First-principles data

tetragonal (P42/nmc) HfO2 with Al on 12.5% of the cation sites and compensating vacancies on 3.12% of the O sites, with the dopants filling adjacent cation planes in turn, normal to the polar phase's a axis, σ = 0, Hf28Al4O62 supercell by DFT (LDA) (remark: not checked against measurements; the tetragonal cell is distorted, and is tetragonal only on average) => shortest pseudocubic lattice parameter 4.967 Å, bpc (apc ≤ bpc ≤ cpc) 5.017 Å, longest edge of the pseudocubic cell 5.069 Å
P adatom on a freestanding h-BN monolayer by r2SCAN+rVV10 (remark: such values missed their lab check) => (+1/0) level relative to the valence band maximum 0.31 eV, CTL (+1/0) w.r.t. vacuum -5.73 eV, acceptor ionization energy (0/-1) 3.52 eV, CTL (0/-1) w.r.t. vacuum -2.52 eV